Task: estimate the HISS result for interstitial oxygen near the interface between amorphous SiO₂ and the underlying amorphous InGaZnO₄ (interface 1, 4.7 Å into a-InGaZnO₄, bonds to 1 Ga + 1 In + 1 O (q = +2) and to 2 Ga + 2 In (q = -2)) (remark: one site in one model; a metastable level in HSE06; its depth differs with its charge; the same calculation in HSE06 missed its lab check).
Answer: transition level above valence band of amorphous InGaZnO4 (+2/+1) 1.53 eV